Calculated properties

According to PBE, Cs4PtPdF12 (R-3m) has a calculated band gap Eg of 1.6 eV.
According to PBE, Pb7CaZr8O24 (Pm-3m) has a density of 7.396 g/cm3, an average nearest-neighbor distance ⟨dNN⟩ of 2.260 Å, an a of 8.362 Å and a mean bond length between the Pb site and its 12 nearest neighbours of 2.963 Å.
According to PET-OMat-S (machine-learned potential), ZrTi (Pm-3m) (at 5 GPa) (remark: without LO-TO splitting) has a maximum zone-center phonon frequency (no LO-TO splitting) of 218 cm⁻¹.
At the HSE06@PBE level, Cs2AgYCl6 (Fm-3m) (under uniaxial strain of +4.5% in the [001] direction) shows a calculated band gap Eg of 5.2 eV.